At the harmonic transition-state theory on RPBE//rev-vdW-DF2 level, the reaction Co(CH2CHCH2)(CO)3* → Co(CH2CHCH2)(CO)2* + CO* on Si-terminated CoSi2(111) precovered with 5.4 CH3 per nm² (slab area 1.49 × 10⁻¹⁴ cm² per cell) (remark: the surface itself rearranges; any barrier to entering the layer is left out; only an estimate, as no saddle converged; may be too fast, as any rise to the separated fragments isn't counted) shows a log10 of the unblocked reaction probability per gas-surface encounter at 300 °C (no blocking by the layer) of -21.1. According to r²SCAN, a vacancy of Ga next to interstitial H in zinc-blende GaSb (F-43m) (in its lowest form at each charge) (remark: not checked against measurements) has a defect relaxation volume in charge state -2 at E_F = E_VBM of -12.0 Å^3, a relaxation volume in charge state -2 with the Fermi level at the conduction band minimum of -57.2 Å^3, a slope of defect formation energy vs. (001) biaxial tensile strain, charge state -2, Fermi level at VBM of 46 meV/%, a strain derivative of the defect formation energy for uniaxial stress along [110] (tensile strain positive), charge state -2, E_F at the VBM, minimum over defect orientations of 17 meV/% and a maximum strain derivative of the defect formation energy over orientations, uniaxial tension along [110], charge state -2, Fermi level at the VBM of 27 meV/%. At the PBEsol on HSE06 geometries level, a Pd substitutional on Si (PdSi) in 4H-silicon carbide (4H polytype, charge -2, spin 1, on the hexagonal site of Si, about C3v symmetry, nucleus: C with 3 Si at 1.81 to 1.83 Å and 1 Pd at 2.09 Å, 2.09 Å from the atom with the most spin, mean of 3 alike) (remark: the ground state is unsure) shows an A_iso(¹³C) of 11.9 MHz, a ¹³C anisotropic hyperfine parameter b (A∥ = a + 2b) of 9.55 MHz and a Voronoi atomic spin population ρ of 0.233 electrons. At the r²SCAN ΔSCF on r²SCAN+rVV10 geometries level, a C atom (bonded to 3 H and Ga; one of 2 alike) of intact adsorbed GaMe3 on bare monoclinic HfO2(001) (coverage 0.95 per nm²) (remark: not checked against measurements; the surface is metastable, as it has a lower form) shows a C 1s binding energy shift with respect to C bound to 3 H and one Ga in gaseous trimethylgallium of -0.50 eV, an initial-state effect on the C 1s BE shift relative to the C atom bonded to 3 H and Ga in GaMe3 vapor of 0.53 eV and a screening (final-state) component of the C 1s XPS shift relative to C bonded to 3 H and Ga in free Ga(CH3)3 molecules of -1.03 eV. According to r²SCAN, tantalum metal (Im-3m, #229) (shear plane (123), shear direction [-1-11], remaining stresses zero) (remark: this method missed its lab check; in r2SCAN an instability sets in before the peak) has a τ_ideal (true shear stress, first peak) of 6.34 GPa and a τ_ideal/G of 0.112. At the r²SCAN+rVV10 level, a (111)-stacked superlattice of MgO and BeO, both in the sodium chloride structure ((1,1) stacking, σ = 0, R3, pseudocubic setting, a ≤ b ≤ c) (remark: not checked against measurements; the rock-salt cell is probably only metastable; the structure is a saddle, not a minimum) shows a length of lattice vector a of 3.984 angstrom, a b-axis lattice constant of 3.984 angstrom, a unit cell parameter c of 3.984 angstrom, a formula unit volume V_fu of 15.80 Å^3 and a maximum lattice angle deviation from 90° of 0.7 deg. At the TASK level, a W vacancy near the interface of amorphous HfO2 on monolayer WS2 (3.1 Å into monolayer WS2 from interface 2, site bonded to 6 S) (remark: one site in one model; a metastable level in HSE06; the carrier is trapped on other atoms nearby; the same calculation in HSE06 missed its lab check) shows a Fermi level at the 0/-1 charge-state crossover, relative to the monolayer WS2 VBM of 0.74 eV. According to HSE06, the Sn-Ga pair (SnSi–GaSi) in α-quartz silicon dioxide (P3221, #154) (charge 0, spin 1/2, about C1 symmetry, nucleus: Ga with 4 O at 1.75 to 1.98 Å, part of the defect, 1.98 Å from the atom with the most spin) (remark: the isotropic part lacks core polarization) has a ⁶⁹Ga isotropic hyperfine coupling of -47.9 MHz and an axial hyperfine coupling constant b of ⁶⁹Ga (with A∥ = a + 2b) of -1.35 MHz.